Simulation summary

Formula  Space group  System  Functional  Remark  Result
BiSbSe3  -  nanosheet  PBE  -  hole eff. mass (directional harmonic avg.) 0.465 m_e
Al2GaInO6  No. 146  -  PBE  -  hole eff. mass (directional harmonic avg.) 1.874 m_e
ZnSc2O4  Fd-3m  -  PBEsol  -  hole eff. mass (directional harmonic avg.) 0.933 m_e; GH 76.96 GPa; E_VRH 199.3 GPa; elastic constant C11 241.6 GPa; elastic constant C12 122.1 GPa
Al2GaInN4  No. 123  -  PBEsol  doubtful  hole eff. mass (directional harmonic avg.) 0.485 m_e
ordered Mg0.6Zn0.4O  No. 12  biaxially strained by -1.6% in the (001) plane  PBE+D4  doubtful  hole eff. mass (directional harmonic avg.) 1.025 m_e
BaO6SrTi2  No. 123  (110)-plane biaxial strain: -1.5%, cell clamped out of plane  PBEsol  -  hole eff. mass (directional harmonic avg.) 1.102 m_e; energy difference ΔE with respect to the unstrained lattice 8.523 meV/atom; average in-plane stress (tensile positive) -7.209 GPa
Sr2CdP2  Ibam  on the lattice of Sr2ZnP2  PBE  -  hole eff. mass (directional harmonic avg.) 0.358 m_e
Al2SSe3Tl2  No. 156  uniaxial strain ∥ [1-100]: -2.4%, transverse dimensions constant  PBE+D3(BJ)  doubtful  hole eff. mass (directional harmonic avg.) 0.398 m_e
GeSe  -  nanosheet, uniaxial strain εyy = -0.8%, y in-plane and ⊥ shortest lattice vector  PBE  doubtful  hole eff. mass (directional harmonic avg.) 1.604 m_e
Cd3O10Te3  No. 4  -  PBEsol  -  hole eff. mass (directional harmonic avg.) 2.650 m_e
ordered Ge0.5Si0.5O2  No. 164  at 6 GPa  PBE  doubtful  hole eff. mass (directional harmonic avg.) 1.931 m_e
GeN4SiTi  No. 6  -  PBE  -  hole eff. mass (directional harmonic avg.) 1.123 m_e
HgZn5Te6  Cm  -  r2SCAN  -  hole eff. mass (directional harmonic avg.) 0.198 m_e
CaMgO6Ti2  No. 121  -  PBEsol  -  hole eff. mass (directional harmonic avg.) 0.888 m_e
O9SnSr3Ti2  No. 123  uniaxially strained by -1.6% along [001]  PBEsol  doubtful  hole eff. mass (directional harmonic avg.) 1.116 m_e
CdS3Zn2  No. 36  -  PBE  -  hole eff. mass (directional harmonic avg.) 0.407 m_e